Simulation summary

| Formula | Symmetry | System | Method | Remark | Result |
|---|---|---|---|---|---|
| zircon-type hafnium silicate | - | F on the O site next to Al on the Si site, charge -1, spin 1/2, about Cs symmetry, nucleus: F with 1 Al at 1.74 Å and 2 Hf at 2.23 to 2.35 Å, part of the defect, 2.23 Å from the atom with the most spin | r²SCAN on HSE06 geometries | this charge is never the stable one; in a test radical the isotropic part was over 25% off the all-electron value | ¹⁹F isotropic hyperfine interaction A_iso 15.4 MHz; anisotropic hf coupling A_aniso of ¹⁹F (A∥ = A_iso + 2A_aniso) 17.7 MHz |
| 4H-silicon carbide | P63mc | F on the C site next to antisite C on the Si sublattice, 4H polytype, charge +2, spin 1/2, on the hexagonal site of Si and the quasi-cubic site of C, about Cs symmetry, nucleus: F with 2 Si at 1.89 Å, part of the defect, 2.7 Å from the atom with the most spin | r²SCAN on HSE06 geometries | in a test radical the isotropic part was over 25% off the all-electron value | ¹⁹F isotropic hyperfine interaction A_iso 498 MHz; anisotropic hf coupling A_aniso of ¹⁹F (A∥ = A_iso + 2A_aniso) 8.61 MHz |
| polar orthorhombic hafnium oxide | Pca21 | Zr on the Hf site next to F on the O site, charge 0, spin 1/2, on the O site with 3 Hf at a mean 2.10 Å, about C1 symmetry, nucleus: F with 1 Zr at 2.21 Å, 2 Hf at 2.24 to 2.26 Å and 1 O at 2.45 Å, part of the defect, 2.21 Å from the atom with the most spin | DD-PBE0 on HSE06 geometries | the electron may be partly the host's own | ¹⁹F isotropic hyperfine interaction A_iso -3.46 MHz; anisotropic hf coupling A_aniso of ¹⁹F (A∥ = A_iso + 2A_aniso) 8.60 MHz; Voronoi spin population of the atom 0.019 electrons |
| alpha-quartz silica | P3221 | interstitial F atom next to S on the O site, charge 0, spin 1/2, about C1 symmetry, nucleus: F with 1 Si at 1.60 Å, part of the defect, 4.23 Å from the atom with the most spin | DD-PBE0 on HSE06 geometries | - | ¹⁹F isotropic hyperfine interaction A_iso 0.38 MHz; anisotropic hf coupling A_aniso of ¹⁹F (A∥ = A_iso + 2A_aniso) 1.26 MHz; Voronoi spin population of the atom 0.001 electrons |
| HfZrO4 | Pc | F on O's site next to La on Zr's site, polar orthorhombic phase, Hf and Zr in alternate (001) planes, charge -1, spin 1/2, on the O site with 1 Hf and 2 Zr at a mean 2.11 Å, about C1 symmetry, nucleus: F with 1 Zr at 2.17 Å, 1 Hf at 2.18 Å and 1 La at 2.45 Å, part of the defect, 2.17 Å from the atom with the most spin | r²SCAN on HSE06 geometries | this charge is never the stable one; in a test radical the isotropic part was over 25% off the all-electron value | ¹⁹F isotropic hyperfine interaction A_iso 5.79 MHz; anisotropic hf coupling A_aniso of ¹⁹F (A∥ = A_iso + 2A_aniso) 9.51 MHz |
| monoclinic ZrO2 | P21/c | Ca on Zr's site next to F on O's site, charge 0, spin 1/2, on the O site with 3 Zr at a mean 2.09 Å, about C1 symmetry, nucleus: F with 2 Zr at 2.11 to 2.25 Å and 1 Ca at 2.23 Å, part of the defect, 2.95 Å from the atom with the most spin | HSE06 hybrid DFT | this charge is never the stable one; in a test radical the isotropic part was over 25% off the all-electron value | ¹⁹F isotropic hyperfine interaction A_iso -0.23 MHz; anisotropic hf coupling A_aniso of ¹⁹F (A∥ = A_iso + 2A_aniso) 2.92 MHz |